First-principles data

## Co/TaC(100) (single adatom, bare surface)
transition-state theory on r2SCAN+rVV10 results
remark: this method missed its lab check on barriers; functionals disagree on its spin
k_hop per path along the easiest direction (T = 25 °C): 6.2e+08 s⁻¹
k_hop per path along the easiest direction (T = 100 °C): 2.7e+09 s⁻¹
k_hop per path along the easiest direction (T = 250 °C): 1.4e+10 s⁻¹
k_hop per path along the easiest direction (T = 400 °C): 3.6e+10 s⁻¹

## W/Ag(111) (single adatom, 1.5% biaxial tensile strain)
transition-state theory on RPBE with r2SCAN+rVV10's prefactor results
remark: not checked against measurements; only a scale, as the barrier is under 3 kT
k_hop per path along the easiest direction (T = 25 °C): 4.4e+11 s⁻¹
k_hop per path along the easiest direction (T = 100 °C): 5.3e+11 s⁻¹
k_hop per path along the easiest direction (T = 250 °C): 6.5e+11 s⁻¹
k_hop per path along the easiest direction (T = 400 °C): 7.2e+11 s⁻¹

## isolated Na adatom on Cl-passivated Si(111) with one Cl per top-layer Si atom
transition-state theory on rev-vdW-DF2 with r2SCAN+rVV10's prefactor results
remark: the same calculation in r2SCAN+rVV10 missed its lab check on barriers; only a scale, as the barrier is under 3 kT
k_hop per path along the easiest direction (T = 400 °C): 2.9e+11 s⁻¹

## isolated Ir adatom on strained Ti(0001) (in-plane ε_xx = ε_yy = −3%)
transition-state theory on r2SCAN+rVV10 with PBEsol's prefactor results
remark: not checked against measurements; probably depends on the cell's size; the clean slab's structure differs between functionals
k_hop per path along the easiest direction (T = 25 °C): 2.7e+07 s⁻¹
k_hop per path along the easiest direction (T = 100 °C): 2.6e+08 s⁻¹
k_hop per path along the easiest direction (T = 250 °C): 3.4e+09 s⁻¹
k_hop per path along the easiest direction (T = 400 °C): 1.4e+10 s⁻¹

## single Co adatom on the Mo(110) surface alloy with 25 at.% Ir in the outermost layer
transition-state theory on r2SCAN+rVV10 results
remark: not checked against measurements; the added element's arrangement is assumed
k_hop per path along the easiest direction (T = 25 °C): 8.0 s⁻¹
k_hop per path along the easiest direction (T = 100 °C): 1900 s⁻¹
k_hop per path along the easiest direction (T = 250 °C): 960000 s⁻¹
k_hop per path along the easiest direction (T = 400 °C): 3e+07 s⁻¹

## single W adatom on the Cu(111) surface alloy with 25 at.% Pd in the outermost layer
transition-state theory on PBEsol with r2SCAN+rVV10's prefactor results
remark: not checked against measurements; the added element's arrangement is assumed
k_hop per path along the easiest direction (T = 25 °C): 1.3e+09 s⁻¹
k_hop per path along the easiest direction (T = 100 °C): 5.1e+09 s⁻¹
k_hop per path along the easiest direction (T = 250 °C): 2.5e+10 s⁻¹
k_hop per path along the easiest direction (T = 400 °C): 5.9e+10 s⁻¹

## isolated Pt adatom on a monolayer of Cu grown pseudomorphically on Pt(111)
transition-state theory on r2SCAN+rVV10 results
remark: not checked against measurements; the program warned about an electronic state; the added element's arrangement is assumed; the prefactor is assumed, and may be tenfold off; only a scale, as the barrier is under 3 kT
k_hop per path along the easiest direction (T = 250 °C): 5.6e+11 s⁻¹
k_hop per path along the easiest direction (T = 400 °C): 1.4e+12 s⁻¹

## F/GaAs(110) (single adatom, bare surface)
transition-state theory on HSE06//r2SCAN+rVV10 with r2SCAN+rVV10's prefactor results
remark: the same calculation in r2SCAN+rVV10 missed its lab check on barriers; the program warned about an electronic state; the prefactor is assumed, and may be tenfold off
k_hop per path along the easiest direction (T = 25 °C): 1.6e-05 s⁻¹
k_hop per path along the easiest direction (T = 100 °C): 0.059 s⁻¹
k_hop per path along the easiest direction (T = 250 °C): 680 s⁻¹
k_hop per path along the easiest direction (T = 400 °C): 120000 s⁻¹

## a single W adatom on Fe(100)
transition-state theory on r2SCAN+rVV10 with RPBE's prefactor results
remark: this method missed its lab check on barriers
k_hop per path along the easiest direction (T = 25 °C): 8400 s⁻¹
k_hop per path along the easiest direction (T = 100 °C): 370000 s⁻¹
k_hop per path along the easiest direction (T = 250 °C): 2.8e+07 s⁻¹
k_hop per path along the easiest direction (T = 400 °C): 3.1e+08 s⁻¹

## one W adatom on W(110) with substitutional Cr at x = 0.25 in the first atomic layer
transition-state theory on r2SCAN+rVV10 with PBEsol's prefactor results
remark: not checked against measurements; the slab's magnetism may be an artefact; the added element's arrangement is assumed
k_hop per path along the easiest direction (T = 25 °C): 9.1e-12 s⁻¹
k_hop per path along the easiest direction (T = 100 °C): 4.4e-07 s⁻¹
k_hop per path along the easiest direction (T = 250 °C): 0.095 s⁻¹
k_hop per path along the easiest direction (T = 400 °C): 86 s⁻¹

## single Au adatom on the Ni(100) surface
transition-state theory on r2SCAN+rVV10 with RPBE's prefactor results
remark: this method missed its lab check on barriers
k_hop per path along the easiest direction (T = 25 °C): 56 s⁻¹
k_hop per path along the easiest direction (T = 100 °C): 7100 s⁻¹
k_hop per path along the easiest direction (T = 250 °C): 1.8e+06 s⁻¹
k_hop per path along the easiest direction (T = 400 °C): 3.8e+07 s⁻¹

## isolated Sb adatom on O-terminated TiN(111) (a full O monolayer in place of the next N layer)
transition-state theory on RPBE with r2SCAN+rVV10's prefactor results
remark: the same calculation in r2SCAN+rVV10 missed its lab check on barriers; an idealized termination
k_hop per path along the easiest direction (T = 25 °C): 1.5e+08 s⁻¹
k_hop per path along the easiest direction (T = 100 °C): 1e+09 s⁻¹
k_hop per path along the easiest direction (T = 250 °C): 9e+09 s⁻¹
k_hop per path along the easiest direction (T = 400 °C): 3e+10 s⁻¹